According to HISS, H interstitial in an amorphous In-Zn mixed oxide (In:Zn = 1:1 by moles of metal) (mean across sites) (remark: a learned potential made the glass; not checked against measurements; in r2SCAN it would probably ionise first at some sites; a larger cell would probably lower r2SCAN's barrier at some sites) has a lowest single-hop barrier (charge -1, H moves among the metals) of 0.86 eV. At the DD-PBE0 level, an O vacancy that has trapped two H in amorphous In–Ga–Zn oxide of composition In:Ga:Zn = 10:1:1 (mean across sites) (remark: a learned potential made the glass; not checked against measurements; in r2SCAN it would probably ionise first at some sites; a larger cell would probably lower r2SCAN's barrier at most sites) shows a lowest single-hop barrier (charge 0, from two H on metals to one H on metal and a hydroxyl) of 1.48 eV. According to HSE06, an O vacancy holding one H in amorphous In-Zn oxide (In:Zn = 1:5) (mean over 3 sites with 1 In + 3 Zn around the site) (remark: a learned potential made the glass; not checked against measurements) has a lowest single-hop barrier (charge +1, H moves among the metals) of 0.55 eV. At the HSE06 (relaxed in HSE06) level, H interstitial in an amorphous Ga-Zn mixed oxide (Ga:Zn = 5:1 by moles of metal) (mean across sites) (remark: a learned potential made the glass; not checked against measurements) shows a lowest single-hop barrier (charge +1, the proton moves to another O) of 0.70 eV, a lowest single-hop barrier (charge -1, H moves among the metals) of 0.81 eV and a lowest single-hop barrier (charge -1, from H on metal to a hydroxyl) of 1.30 eV. According to HSE06, oxygen vacancy in amorphous In–Ga–Zn–O (In:Ga:Zn = 3:1:2) (mean across sites) (remark: a learned potential made the glass; not checked against measurements) has a lowest single-hop barrier (charge +2, the vacancy moves) of 0.62 eV. According to DD-PBE0, V_O defect in amorphous InGaZnO4 with a low density of 4.75 g/cm³ (mean across sites) (remark: a learned potential made the glass; not checked against measurements; in r2SCAN it would probably ionise first at most sites; a larger cell would probably lower r2SCAN's barrier at most sites) has a lowest single-hop barrier (charge 0, the vacancy moves) of 1.74 eV. At the HSE06 level, H interstitial in an amorphous In-Zn mixed oxide (In:Zn = 5:1 by moles of metal) (mean across sites) (remark: a learned potential made the glass; not checked against measurements) shows a lowest single-hop barrier (charge +1, the proton moves to another O) of 0.68 eV. According to HSE06, H interstitial in an amorphous Ga-Zn mixed oxide (Ga:Zn = 1:1 by moles of metal) (mean across sites) (remark: a learned potential made the glass; not checked against measurements; in r2SCAN it would probably ionise first at some sites; a larger cell would probably lower r2SCAN's barrier at some sites) has a lowest single-hop barrier (charge -1, from H on metal to a hydroxyl) of 1.41 eV. According to HSE06, interstitial H in amorphous In-Ga-Zn-O with an In:Ga:Zn atomic ratio of 5:1:3 (N = 8 sites, environment 1 In + 1 Zn, mean) (remark: a learned potential made the glass; not checked against measurements; in r2SCAN it would probably ionise first at some sites; a larger cell would probably lower r2SCAN's barrier at some sites) has a lowest single-hop barrier (charge -1, H moves among the metals) of 0.65 eV. At the r²SCAN level, the V_O+H complex in a-GaZnO with Ga:Zn = 2:1 (mean across sites) (remark: a learned potential made the glass; not checked against measurements) shows a lowest single-hop barrier (charge +1, from H on metal to a hydroxyl) of 1.32 eV and a lowest single-hop barrier (charge +1, H moves among the metals) of 1.81 eV. At the HISS level, H_O (one H on an O site) in amorphous In-Ga-Zn oxide with In:Ga:Zn = 2:1:2 (mean across sites) (remark: a learned potential made the glass; not checked against measurements; in r2SCAN it would probably ionise first at some sites) shows a lowest single-hop barrier (charge +1, from H on metal to a hydroxyl) of 1.48 eV. According to HSE06, H_O (one H on an O site) in amorphous In-Ga-Zn oxide with In:Ga:Zn = 3:2:1 (N = 3 sites, environment 3 In + 1 Ga, mean) (remark: a learned potential made the glass; not checked against measurements; in r2SCAN it would probably ionise first at some sites) has a lowest single-hop barrier (charge +1, from H on metal to a hydroxyl) of 1.45 eV. At the HSE06 (relaxed in HSE06) level, an O vacancy that has trapped two H in amorphous In–Ga–Zn oxide of composition In:Ga:Zn = 1:2:1 (mean across sites) (remark: a learned potential made the glass; not checked against measurements) shows a lowest single-hop barrier (charge 0, from two H on metals to one H on metal and a hydroxyl) of 1.16 eV and a lowest single-hop barrier (charge 0, H moves among the metals) of 0.67 eV. At the HISS level, H interstitial in an amorphous In-Ga mixed oxide (In:Ga = 1:1 by moles of metal) (mean across sites) (remark: a learned potential made the glass; not checked against measurements; in r2SCAN it would probably ionise first at some sites) shows a lowest single-hop barrier (charge -1, H moves among the metals) of 0.94 eV. According to HSE06, interstitial H in amorphous In-Ga-Zn oxide (In:Ga:Zn = 2:3:1) (mean over 4 sites with 1 In + 1 Ga + 1 Zn around the hydroxyl's O) (remark: a learned potential made the glass; not checked against measurements) has a lowest single-hop barrier (charge +1, the proton moves to another O) of 0.54 eV. At the HISS level, an O vacancy in amorphous In-Ga-Zn oxide (In:Ga:Zn = 1:3:6) (mean over sites) (remark: a learned potential made the glass; not checked against measurements) shows a lowest single-hop barrier (charge +2, the vacancy moves) of 0.81 eV.